Relaxed structures from a DFT study of Ru on Si's site in SiC (F-43m)

They can include metastable forms and reference structures, such as a clean host or a free molecule. Learned potentials proposed many of the starting structures, and made any amorphous part.

A periodic cell (C108RuSi107), relaxed in HSE06:
216
Lattice="0 13.0701 0 -13.0701 0 0 0 0 13.0701" pbc="T T T"
Si -8.713 0 0
Si -4.351 0 0.006
Si -0.007 0 0.007
Si -10.894 2.181 0.004
Si -6.533 2.18 0.004
Si -2.179 2.18 0.002
Si -8.714 4.363 0.006
Si -4.356 4.358 0.001
Si -0.001 4.358 0.001
Si -10.893 6.535 0.002
Si -6.534 6.535 0.002
Si -2.178 6.535 0.001
Si -8.713 8.707 0.007
Si -4.356 8.712 0.001
Si -0.001 8.712 0.001
Si -10.894 10.89 0.004
Si -6.533 10.889 0.004
Si -2.178 10.89 0.002
C -11.983 1.09 1.091
C -7.624 1.089 1.089
C -3.265 1.09 1.092
C -9.804 3.269 1.091
C -5.444 3.269 1.091
C -1.09 3.269 1.09
C -11.982 5.446 1.09
C -7.623 5.449 1.092
C -3.267 5.446 1.09
C -9.804 7.621 1.092
C -5.445 7.624 1.09
C -1.09 7.624 1.09
C -11.983 9.8 1.091
C -7.623 9.8 1.091
C -3.267 9.801 1.09
C -9.803 11.981 1.089
C -5.444 11.98 1.091
C -1.092 11.98 1.092
Si -10.893 0 2.178
Si -6.534 0 2.178
Si -2.178 0 2.178
Si -8.713 2.179 2.178
Si -4.355 2.18 2.178
Si -0.002 2.18 2.179
Si -10.893 4.358 2.179
Si -6.534 4.358 2.178
Si -2.178 4.357 2.178
Si -8.713 6.535 2.178
Si -4.356 6.535 2.178
Si -0.001 6.535 2.178
Si -10.893 8.712 2.178
Si -6.534 8.712 2.179
Si -2.178 8.713 2.178
Si -8.713 10.891 2.178
Si -4.355 10.89 2.179
Si -0.002 10.89 2.178
C -9.803 1.089 3.268
C -5.444 1.09 3.266
C -1.092 1.09 3.265
C -11.983 3.269 3.266
C -7.623 3.27 3.266
C -3.267 3.269 3.267
C -9.804 5.449 3.265
C -5.445 5.446 3.267
C -1.09 5.446 3.267
C -11.982 7.624 3.267
C -7.623 7.621 3.265
C -3.267 7.624 3.267
C -9.804 9.8 3.266
C -5.444 9.801 3.266
C -1.09 9.801 3.267
C -11.983 11.98 3.266
C -7.624 11.98 3.268
C -3.265 11.98 3.265
Si -8.713 0 4.357
Si -4.35 0 4.35
Si -0.006 0 4.35
Si -10.894 2.18 4.353
Si -6.533 2.181 4.353
Si -2.178 2.179 4.355
Si -8.713 4.363 4.35
Si -4.356 4.358 4.356
Si -0.001 4.358 4.356
Si -10.893 6.535 4.355
Si -6.534 6.535 4.355
Si -2.178 6.535 4.356
Si -8.714 8.707 4.35
Si -4.356 8.712 4.356
Si -0.001 8.712 4.356
Si -10.894 10.889 4.353
Si -6.533 10.89 4.353
Si -2.179 10.89 4.355
C -11.993 1.092 5.434
C -7.621 1.092 5.441
C -3.266 1.09 5.444
C -9.805 3.28 5.434
C -5.445 3.269 5.445
C -1.091 3.269 5.444
C -11.983 5.447 5.444
C -7.623 5.448 5.444
C -3.267 5.446 5.445
C -9.804 7.622 5.444
C -5.444 7.622 5.444
C -1.09 7.624 5.445
C -11.982 9.801 5.445
C -7.622 9.79 5.434
C -3.266 9.801 5.444
C -9.806 11.978 5.441
C -5.434 11.978 5.434
C -1.091 11.98 5.444
Si -6.518 0.005 6.518
Si -2.178 0 6.534
Si -8.708 2.196 6.517
Si -4.353 2.181 6.533
Si -0.004 2.18 6.533
Si -10.894 4.36 6.533
Si -6.533 4.361 6.533
Si -2.178 4.358 6.534
Si -8.713 6.535 6.534
Si -4.355 6.535 6.534
Si -0.002 6.535 6.534
Si -10.894 8.709 6.533
Si -6.533 8.71 6.533
Si -2.179 8.712 6.534
Si -8.718 10.874 6.518
Si -4.353 10.89 6.533
Si -0.004 10.889 6.533
Si -10.909 13.065 6.518
C -9.856 1.143 7.571
C -5.441 1.092 7.621
C -1.089 1.089 7.624
C -11.993 3.28 7.622
C -7.621 3.273 7.621
C -3.266 3.27 7.623
C -9.803 5.446 7.624
C -5.444 5.448 7.623
C -1.092 5.449 7.623
C -11.983 7.622 7.623
C -7.624 7.624 7.624
C -3.265 7.621 7.623
C -9.806 9.798 7.621
C -5.434 9.79 7.622
C -1.091 9.8 7.623
C -7.571 11.927 7.571
C -11.986 11.978 7.621
C -3.268 11.98 7.624
Ru -8.714 0 8.713
Si -4.357 0 8.713
Si 0 0 8.713
Si -10.909 2.196 8.719
Si -6.518 2.196 8.708
Si -2.178 2.179 8.713
Si -8.713 4.357 8.713
Si -4.35 4.363 8.713
Si -0.006 4.363 8.714
Si -10.893 6.535 8.713
Si -6.534 6.535 8.713
Si -2.178 6.535 8.713
Si -8.713 8.714 8.713
Si -4.35 8.707 8.714
Si -0.007 8.707 8.713
Si -10.91 10.874 8.709
Si -6.518 10.874 8.719
Si -2.178 10.891 8.713
C -11.986 1.092 9.806
C -3.268 1.089 9.803
C -9.806 3.272 9.806
C -5.434 3.28 9.805
C -1.091 3.269 9.804
C -11.983 5.448 9.804
C -7.624 5.446 9.803
C -3.265 5.449 9.804
C -9.803 7.624 9.803
C -5.444 7.622 9.804
C -1.092 7.621 9.804
C -11.993 9.79 9.805
C -7.621 9.798 9.806
C -3.266 9.8 9.804
C -5.441 11.978 9.806
C -1.089 11.981 9.803
C -7.571 1.143 9.856
C -9.856 11.927 9.856
Si -10.909 0.005 10.909
Si -2.178 0 10.893
Si -8.719 2.196 10.909
Si -4.353 2.18 10.894
Si -0.004 2.181 10.894
Si -10.894 4.361 10.894
Si -6.533 4.36 10.894
Si -2.179 4.358 10.893
Si -8.713 6.535 10.893
Si -4.355 6.535 10.893
Si -0.002 6.535 10.893
Si -10.894 8.71 10.894
Si -6.533 8.709 10.894
Si -2.178 8.712 10.893
Si -8.709 10.874 10.91
Si -4.353 10.889 10.894
Si -0.004 10.89 10.894
Si -6.518 13.065 10.909
C -9.806 1.092 11.986
C -5.434 1.092 11.993
C -1.091 1.09 11.983
C -11.982 3.269 11.982
C -7.622 3.28 11.993
C -3.266 3.269 11.983
C -9.804 5.448 11.983
C -5.444 5.447 11.983
C -1.09 5.446 11.982
C -11.983 7.623 11.983
C -7.623 7.622 11.983
C -3.267 7.624 11.982
C -9.805 9.79 11.993
C -5.445 9.801 11.982
C -1.091 9.801 11.983
C -11.993 11.978 11.993
C -7.621 11.978 11.986
C -3.266 11.98 11.983

A periodic cell (C108RuSi107, charge +1, net moment 1 μB), relaxed in HSE06:
216
Lattice="0 13.0701 0 -13.0701 0 0 0 0 13.0701" pbc="T T T"
C -11.978 1.09 1.086
C -7.634 1.091 1.081
C -3.267 1.092 1.084
C -9.803 3.269 1.088
C -5.45 3.27 1.087
C -1.088 3.269 1.087
C -11.981 5.447 1.088
C -7.625 5.446 1.088
C -3.268 5.447 1.088
C -9.803 7.623 1.088
C -5.446 7.623 1.088
C -1.089 7.624 1.088
C -11.981 9.801 1.088
C -7.626 9.801 1.088
C -3.263 9.8 1.087
C -9.806 11.98 1.086
C -5.447 11.978 1.084
C -1.079 11.979 1.081
Si -2.149 0.021 2.149
Si -6.564 13.049 2.149
Si -10.892 0 2.176
Si -13.06 2.185 2.171
Si -8.72 2.18 2.177
Si -4.339 2.199 2.158
Si -10.891 4.36 2.176
Si -6.538 4.362 2.178
Si -2.173 4.365 2.172
Si -13.068 6.535 2.176
Si -8.715 6.535 2.176
Si -4.357 6.535 2.177
Si -10.893 8.71 2.176
Si -6.54 8.705 2.172
Si -2.175 8.708 2.178
Si -13.063 10.89 2.177
Si -8.724 10.885 2.171
Si -4.374 10.871 2.158
C -5.502 1.121 3.235
C -3.212 11.949 3.236
C -9.803 1.089 3.267
C -1.08 1.094 3.263
C -11.978 3.27 3.266
C -7.634 3.276 3.266
C -3.267 3.273 3.264
C -9.804 5.448 3.267
C -5.446 5.446 3.268
C -1.088 5.447 3.267
C -11.979 7.622 3.267
C -7.626 7.623 3.267
C -3.267 7.624 3.268
C -9.806 9.8 3.266
C -5.447 9.797 3.264
C -1.079 9.794 3.266
C -11.98 11.981 3.267
C -7.634 11.976 3.263
Si -2.149 2.207 4.336
Si -6.564 10.863 4.336
Si -13.063 0 4.357
Si -8.72 0 4.357
Ru -4.357 0 4.357
Si -10.892 2.181 4.357
Si -6.564 2.207 4.378
Si -13.062 4.364 4.354
Si -8.722 4.364 4.359
Si -4.357 4.363 4.357
Si -10.892 6.535 4.357
Si -6.537 6.535 4.357
Si -2.176 6.535 4.357
Si -13.062 8.706 4.359
Si -8.722 8.706 4.354
Si -4.357 8.707 4.357
Si -10.892 10.889 4.357
Si -2.149 10.863 4.378
C -11.98 1.089 5.446
C -9.806 3.27 5.447
C -5.447 3.273 5.449
C -1.079 3.276 5.448
C -11.979 5.448 5.447
C -7.626 5.447 5.447
C -3.267 5.446 5.446
C -9.804 7.622 5.447
C -5.446 7.624 5.446
C -1.088 7.623 5.447
C -11.978 9.8 5.447
C -7.634 9.794 5.448
C -3.267 9.797 5.449
C -9.803 11.981 5.446
C -7.634 1.094 5.451
C -3.212 1.121 5.478
C -5.502 11.949 5.478
C -1.08 11.976 5.451
Si -10.892 0 6.537
Si -13.063 2.18 6.537
Si -8.724 2.185 6.542
Si -10.893 4.36 6.537
Si -6.54 4.365 6.542
Si -2.175 4.362 6.535
Si -13.068 6.535 6.537
Si -8.715 6.535 6.537
Si -4.357 6.535 6.536
Si -10.891 8.71 6.537
Si -6.538 8.708 6.535
Si -2.173 8.705 6.542
Si -13.06 10.885 6.542
Si -8.72 10.89 6.537
Si -6.564 0.021 6.564
Si -4.374 2.199 6.555
Si -4.339 10.871 6.555
Si -2.149 13.049 6.564
C -9.806 1.09 7.627
C -5.447 1.092 7.629
C -1.079 1.091 7.632
C -11.981 3.269 7.626
C -7.626 3.269 7.626
C -3.263 3.27 7.627
C -9.803 5.447 7.625
C -5.446 5.447 7.626
C -1.089 5.446 7.625
C -11.981 7.623 7.625
C -7.625 7.624 7.625
C -3.268 7.623 7.626
C -9.803 9.801 7.626
C -5.45 9.8 7.627
C -1.088 9.801 7.626
C -11.978 11.98 7.627
C -7.634 11.979 7.632
C -3.267 11.978 7.629
Si -8.722 0.003 8.721
Si -4.357 0 8.719
Si -10.893 2.181 8.716
Si -6.54 2.185 8.722
Si -2.175 2.178 8.718
Si -8.716 4.359 8.716
Si -4.359 4.361 8.718
Si 0.001 4.358 8.715
Si -10.892 6.535 8.715
Si -6.536 6.536 8.715
Si -2.177 6.534 8.715
Si -13.068 8.711 8.716
Si -8.714 8.712 8.715
Si -4.355 8.709 8.718
Si -10.891 10.889 8.716
Si -6.538 10.892 8.718
Si -2.173 10.885 8.722
Si -13.062 13.067 8.721
C -11.979 1.09 9.805
C -7.626 1.09 9.804
C -3.267 1.089 9.803
C -9.803 3.269 9.803
C -5.446 3.269 9.804
C -1.089 3.268 9.803
C -11.981 5.446 9.803
C -7.624 5.446 9.803
C -3.267 5.446 9.803
C -9.802 7.624 9.803
C -5.446 7.624 9.803
C -1.089 7.624 9.803
C -11.981 9.801 9.803
C -7.625 9.802 9.803
C -3.268 9.801 9.804
C -9.804 11.98 9.805
C -5.446 11.981 9.803
C -1.088 11.98 9.804
Si -10.892 0 10.892
Si -6.537 0 10.892
Si -2.176 0 10.892
Si -13.068 2.18 10.892
Si -8.715 2.18 10.892
Si -4.357 2.18 10.892
Si -10.892 4.358 10.892
Si -6.537 4.359 10.892
Si -2.177 4.359 10.891
Si -8.714 6.535 10.892
Si -4.357 6.535 10.892
Si 0.001 6.535 10.892
Si -10.892 8.712 10.892
Si -6.537 8.711 10.891
Si -2.177 8.711 10.892
Si -13.068 10.89 10.892
Si -8.715 10.89 10.892
Si -4.357 10.89 10.892
C -9.804 1.09 11.978
C -5.446 1.089 11.981
C -1.088 1.09 11.98
C -11.981 3.269 11.98
C -7.625 3.268 11.981
C -3.268 3.269 11.979
C -9.802 5.446 11.981
C -5.446 5.446 11.981
C -1.089 5.446 11.98
C -11.981 7.624 11.981
C -7.624 7.624 11.98
C -3.267 7.624 11.981
C -9.803 9.801 11.98
C -5.446 9.801 11.979
C -1.089 9.802 11.981
C -11.979 11.98 11.978
C -7.626 11.98 11.98
C -3.267 11.981 11.981
Si -13.062 0.003 13.063
Si -4.357 0 13.064
Si -10.891 2.181 13.067
Si -6.538 2.178 13.065
Si -2.173 2.185 13.062
Si -13.068 4.359 13.067
Si -8.714 4.358 13.069
Si -4.355 4.361 13.066
Si -10.892 6.535 13.069
Si -6.536 6.534 13.068
Si -2.177 6.536 13.068
Si -8.716 8.711 13.067
Si -4.359 8.709 13.066
Si 0.001 8.712 13.069
Si -10.893 10.889 13.067
Si -6.54 10.885 13.062
Si -2.175 10.892 13.065
Si -8.722 13.067 13.063

A periodic cell (C108RuSi107), relaxed in HSE06:
216
Lattice="0 13.0701 0 -13.0701 0 0 0 0 13.0701" pbc="T T T"
Si -4.357 0 0
C -11.979 1.09 1.086
C -7.636 1.092 1.076
C -3.265 1.092 1.084
C -9.804 3.269 1.087
C -5.448 3.28 1.076
C -1.088 3.269 1.087
C -11.98 5.446 1.087
C -7.626 5.447 1.087
C -3.267 5.448 1.086
C -9.803 7.624 1.087
C -5.447 7.622 1.086
C -1.087 7.623 1.087
C -11.979 9.801 1.087
C -7.625 9.801 1.087
C -3.265 9.79 1.076
C -9.805 11.98 1.086
C -5.449 11.978 1.084
C -1.077 11.978 1.076
Si -10.892 0 2.177
Si -2.161 0.005 2.16
Si -13.066 2.181 2.175
Si -8.717 2.18 2.176
Si -4.352 2.196 2.16
Si -10.891 4.358 2.177
Si -6.537 4.36 2.176
Si -2.176 4.361 2.175
Si -13.068 6.535 2.177
Si -8.715 6.535 2.177
Si -4.357 6.535 2.177
Si -10.892 8.712 2.177
Si -6.537 8.709 2.175
Si -2.176 8.71 2.176
Si -13.066 10.89 2.176
Si -8.717 10.889 2.175
Si -4.362 10.874 2.16
Si -6.553 13.065 2.16
C -5.499 1.143 3.213
C -3.214 11.927 3.213
C -9.802 1.089 3.267
C -1.084 1.092 3.264
C -11.979 3.27 3.266
C -7.636 3.28 3.264
C -3.264 3.273 3.264
C -9.805 5.449 3.266
C -5.446 5.446 3.267
C -1.087 5.448 3.266
C -11.978 7.621 3.266
C -7.626 7.622 3.266
C -3.267 7.624 3.267
C -9.805 9.8 3.266
C -5.449 9.797 3.264
C -1.077 9.79 3.264
C -11.981 11.981 3.267
C -7.629 11.978 3.264
Si -8.713 0 4.356
Ru -4.357 0 4.356
Si 0 0 4.356
Si -10.892 2.179 4.356
Si -6.553 2.196 4.361
Si -2.161 2.196 4.351
Si -13.064 4.363 4.356
Si -8.72 4.363 4.357
Si -4.357 4.357 4.356
Si -10.892 6.535 4.356
Si -6.536 6.535 4.356
Si -2.177 6.535 4.356
Si -13.064 8.707 4.357
Si -8.72 8.707 4.356
Si -4.357 8.713 4.356
Si -10.892 10.891 4.356
Si -6.552 10.874 4.351
Si -2.161 10.874 4.361
C -11.981 1.089 5.446
C -7.629 1.092 5.448
C -9.805 3.27 5.446
C -5.449 3.272 5.448
C -1.077 3.28 5.448
C -11.978 5.449 5.446
C -7.626 5.448 5.446
C -3.267 5.446 5.446
C -9.805 7.621 5.446
C -5.446 7.624 5.446
C -1.087 7.622 5.446
C -11.979 9.8 5.446
C -7.636 9.79 5.448
C -3.265 9.798 5.448
C -9.802 11.981 5.446
C -1.084 11.978 5.448
C -3.214 1.143 5.499
C -5.499 11.927 5.499
Si -10.892 0 6.535
Si -13.066 2.18 6.537
Si -8.717 2.181 6.537
Si -10.892 4.358 6.536
Si -6.537 4.361 6.537
Si -2.176 4.36 6.537
Si -13.068 6.535 6.536
Si -8.715 6.535 6.536
Si -4.357 6.535 6.536
Si -10.891 8.712 6.536
Si -6.537 8.71 6.537
Si -2.176 8.709 6.537
Si -13.066 10.889 6.537
Si -8.717 10.89 6.537
Si -6.552 0.005 6.552
Si -4.362 2.196 6.552
Si -4.352 10.874 6.552
Si -2.161 13.065 6.552
C -9.805 1.09 7.626
C -5.449 1.092 7.629
C -1.077 1.092 7.636
C -11.979 3.269 7.626
C -7.625 3.269 7.625
C -3.265 3.28 7.636
C -9.803 5.446 7.625
C -5.447 5.448 7.626
C -1.087 5.447 7.626
C -11.98 7.624 7.625
C -7.626 7.623 7.626
C -3.267 7.622 7.626
C -9.804 9.801 7.626
C -5.448 9.79 7.636
C -1.088 9.801 7.625
C -11.979 11.98 7.626
C -7.636 11.978 7.636
C -3.265 11.978 7.629
Si -13.064 0 8.719
Si -8.72 0 8.719
Si -4.357 0 8.713
Si -10.892 2.18 8.715
Si -6.537 2.181 8.717
Si -2.176 2.18 8.716
Si -8.714 4.358 8.714
Si -4.357 4.363 8.719
Si 0.001 4.358 8.714
Si -10.892 6.535 8.714
Si -6.536 6.535 8.715
Si -2.177 6.535 8.715
Si -8.714 8.712 8.714
Si -4.356 8.707 8.719
Si 0.001 8.712 8.714
Si -10.891 10.89 8.715
Si -6.537 10.89 8.716
Si -2.176 10.889 8.717
C -11.978 1.09 9.805
C -7.626 1.09 9.804
C -3.267 1.089 9.802
C -9.803 3.269 9.802
C -5.447 3.27 9.804
C -1.087 3.269 9.804
C -11.98 5.446 9.803
C -7.625 5.446 9.802
C -3.267 5.449 9.805
C -9.803 7.624 9.803
C -5.447 7.621 9.805
C -1.088 7.624 9.802
C -11.98 9.801 9.802
C -7.626 9.801 9.804
C -3.267 9.8 9.804
C -9.805 11.98 9.805
C -5.446 11.981 9.802
C -1.087 11.98 9.804
Si -10.892 0 10.891
Si -6.536 0 10.891
Si -2.177 0 10.891
Si -13.068 2.18 10.891
Si -8.715 2.18 10.891
Si -4.357 2.179 10.891
Si -10.892 4.357 10.891
Si -6.536 4.358 10.891
Si -2.177 4.358 10.891
Si -8.714 6.535 10.891
Si -4.357 6.535 10.891
Si 0.001 6.535 10.891
Si -10.892 8.713 10.891
Si -6.536 8.712 10.891
Si -2.177 8.712 10.891
Si -13.068 10.89 10.891
Si -8.715 10.89 10.891
Si -4.357 10.891 10.891
C -9.805 1.09 11.977
C -5.446 1.089 11.98
C -1.087 1.09 11.978
C -11.98 3.269 11.98
C -7.626 3.269 11.979
C -3.266 3.27 11.978
C -9.803 5.446 11.98
C -5.447 5.449 11.977
C -1.088 5.446 11.98
C -11.98 7.624 11.98
C -7.625 7.624 11.98
C -3.267 7.621 11.977
C -9.803 9.801 11.98
C -5.447 9.8 11.978
C -1.087 9.801 11.979
C -11.978 11.98 11.977
C -7.626 11.98 11.978
C -3.267 11.981 11.98
Si -13.064 0 13.063
Si -8.72 0 13.063
Si -10.891 2.18 13.068
Si -6.537 2.18 13.066
Si -2.176 2.181 13.065
Si -8.714 4.358 13.069
Si -4.356 4.363 13.063
Si 0.001 4.358 13.068
Si -10.892 6.535 13.069
Si -6.536 6.535 13.068
Si -2.177 6.535 13.068
Si -8.714 8.712 13.068
Si -4.357 8.707 13.063
Si 0.001 8.712 13.069
Si -10.892 10.89 13.068
Si -6.537 10.889 13.065
Si -2.176 10.89 13.066
